{"formula": "monoclinic ScInSi₂O₇", "sg": "C2, No. 5", "case": "neutral Li interstitial defect, supercell of 33 atoms", "xc": "PBE", "maximum atomic displacement in the host lattice [Å]": 0.581}